1. NbRb2Cl6 (Fm-3m, No. 225), in the unit cell of Rb2NbBr6: DFT-PBEsol compression modulus 4 GPa
2. IrCr (P4/mmm, No. 123): DFT-PBEsol compression modulus 338 GPa